SiW2 [I4/mcm] by r2SCAN meta-GGA => formation energy -0.13 eV/atom
CaCu [P2_1/m] by r2SCAN meta-GGA => formation energy -0.11 eV/atom
Ag2GeMgS4 [Pc], bands: hse06, direction: fastest, kelvin: 300, field: 100, length: 50 by ensemble Monte Carlo (on r²SCAN's valleys corrected by HSE06) => mean velocity of electrons over their first 50 nm at 100 kV/cm 1.86 10⁷ cm/s, electron mobility along the field by Monte Carlo 370 cm²/(V s)
KBaLaWO6 [F-43m] by r2SCAN meta-GGA => shear modulus 40 GPa, Young's modulus 109 GPa
ThSi2-type Si2Y [I4_1/amd] by r²SCAN+rVV10 => density 4.21 g/cm³, energy above competing phases 76 meV/atom, cohesive energy 5.25 eV/atom, states at Fermi level 0.41 per eV per atom [measured: density = 4.39 g/cm³ (tetragonal, theoretical density)]
(332)-oriented Nb4SiZn surface [P4/mcc] by r2SCAN meta-GGA => surface energy 2.45 J/m2
AlC3Ge3N [Pm] by r2SCAN meta-GGA => formation energy 0.00 eV/atom
MgHgO2 [R-3m] by an optimally tuned hybrid (PBE-based, with a spin-orbit correction) => computed excess of the least direct gap over the band gap, by the optimally tuned hybrid 0.53 eV